[r²SCAN+rVV10] bare Ru(0001) surface, Hf(NO3)4 adsorbed on a full inhibitor layer of butanethiol (bound by BuSH → C4H9S* + ½ H2; 5.7 per nm²), simulation cell cross-section 1.57 nm² (remark: the adsorbed precursor is ionized, so this holds only at about one per cell): d_min(O_molecule–H_inhibitor) = 2.55 Å, z(Hf, precursor) − z(top heavy atom, undisturbed layer) = 3.5 Å, net charge of the adsorbed molecule by Bader charge analysis = -0.41 e
[r²SCAN+rVV10] bare Cu(111) surface, tricarbonyl(trimethylenemethane)ruthenium adsorbed on a full inhibitor layer of ethanethiol (bound by EtSH → C2H5S* + ½ H2; 6.1 per nm²), simulation cell cross-section 1.48 nm²: d_min(O_molecule–H_inhibitor) = 2.80 Å, z(Ru, precursor) − z(top heavy atom, undisturbed layer) = 4.0 Å, net charge of the adsorbed molecule by Bader charge analysis = -0.01 e